| Compound | Case | Functional | Remark | Lower bound of log10 of the oxidized-Cu-to-SiO2 uptake-rate ratio at 150 °C | Lower bound of log10 of the oxidized-Cu-to-SiO2 uptake-rate ratio at 250 °C | Lower bound of log10 of the oxidized-Cu-to-SiO2 uptake-rate ratio at 350 °C | Upper bound on log10(rox-Cu/r_SiO2) at 150 °C | Upper bound on log10(rox-Cu/r_SiO2) at 250 °C | Upper bound on log10(rox-Cu/r_SiO2) at 350 °C |
|---|---|---|---|---|---|---|---|---|---|
| natively oxidized Cu (modeled by Cu2O(100), 5.6 μ-OH/nm²) vs amorphous SiO2 (4.1 OH/nm²) | initial uptake of bis(cyclopentadienyl)dihydridomolybdenum with no inhibitor, 10 Pa precursor partial pressure | transition-state theory on rev-vdW-DF2//r2SCAN+rVV10 (no better than guessing on published processes) | this method missed its lab check on sticking probabilities; first steps on ideal surfaces, not a film's selectivity; one patch of a glass that a learned potential made; the limits are for a further step that takes 1 s or no time; the slab has a lower form; this approach missed its lab check on selectivity; uptake on SiO2 may be too high; uptake on oxidised Cu may be too low | -10.9 | -8.9 | -6.6 | -7.9 | -6.5 | -5.5 |